{"formula": "SiO₂ on a Si(001) substrate (model #3)", "case": "Si dangling bond (backed by three Si, a centre of the Pb family) with added NH2 near the interface, 0.9 Å into the Si from interface 1", "xc": "r²SCAN", "remark": "one site in one model; the site was built around H, so may be tight; a lower structure may be missing; not checked against measurements", "binding energy (positive if bound) relative to a free NH₂ radical, charge 0 before and after [eV]": 3.71, "binding energy (positive if bound) relative to a free NH2 radical (Fermi level at the VBM of Si) [eV]": 3.71, "binding energy (positive if bound) relative to a free NH2 radical (Fermi level at mid-gap of Si) [eV]": 3.71, "binding energy (positive if bound) relative to a free NH2 radical (Fermi level at the CBM of Si) [eV]": 3.55}
{"formula": "a Si dangling bond (backed by three O) with added NH2 near the interface of SiO2 on the polar faces of 4H-SiC", "case": "4.6 Å into the amorphous SiO2 from interface 1, the Si face, (0001), of 4H-SiC against SiO2", "xc": "HISS", "remark": "one site in one model; the site was built around H, so may be tight; a lower structure may be missing; not checked against measurements", "binding energy (positive if bound) relative to a free NH₂ radical, charge 0 before and after [eV]": 4.98, "binding energy (positive if bound) relative to a free NH2 radical (Fermi level at the VBM of 4H-SiC) [eV]": 2.57, "binding energy (positive if bound) relative to a free NH2 radical (Fermi level at mid-gap of 4H-SiC) [eV]": 4.41, "binding energy (positive if bound) relative to a free NH2 radical (Fermi level at the CBM of 4H-SiC) [eV]": 4.93}